Simulation summary

ScGaAlN3 in I4mm, -0.8% strain applied along the [001] axis by PET-OMat-S (machine-learned potential) -> average volume per atom 10.0 Å3/atom